Calculated properties

Ag2S2Se2SiZn (space group Fmm2, orthorhombic)
functional: r2SCAN-L
energy of formation: -0.47 eV/atom

MnRh (space group Pm-3m)
functional: hybrid DFT (HSE06)
energy of formation: -0.51 eV/atom

Sc2Se3 (space group R-3c, rhombohedral)
functional: hybrid DFT (HSE06)
energy of formation: -1.92 eV/atom

Ge2Bi2Te3Se3 (space group Cm)
functional: SCAN+rVV10
energy of formation: -0.19 eV/atom

C4Ge2NbSi5 (space group P3m1, trigonal)
functional: SCAN
remark: doubtful: it includes the strain energy of another functional's geometry
energy of formation: 0.19 eV/atom

Na3Ag2AuF6 (space group C2/m)
functional: PET-MAD-S 1.6 (machine-learned potential)
energy of formation: -2.02 eV/atom

YTl2InCl6 (space group R3)
functional: mBEEF
energy of formation: -1.74 eV/atom

LaCuOTe (space group P4/nmm)
functional: DFT (PBEsol)
energy of formation: -1.94 eV/atom

NiV5 (space group P2/m, monoclinic)
functional: DFT (r2SCAN)
energy of formation: -0.06 eV/atom

MgZnS2 (space group I-42d)
functional: DFT (r2SCAN)
energy of formation: -1.32 eV/atom

Cu2Si (space group P-62m, hexagonal)
functional: r2SCAN+rVV10
energy of formation: 0.02 eV/atom

BeLiP (space group P-6m2, hexagonal)
functional: DFT (PBEsol)
energy of formation: -0.48 eV/atom

Cs2F5MoO (space group I4mm, tetragonal)
functional: BEEF-vdW
energy of formation: -2.81 eV/atom

Al3Ru2 (space group P-3m1)
functional: optB88-vdW
energy of formation: -0.49 eV/atom

AlMoNi2 (space group P4/mmm, tetragonal)
functional: AM05
energy of formation: -0.34 eV/atom

Ag2Mg6Pd (space group P-3m1, trigonal)
functional: rMS-RPBEl
energy of formation: -0.28 eV/atom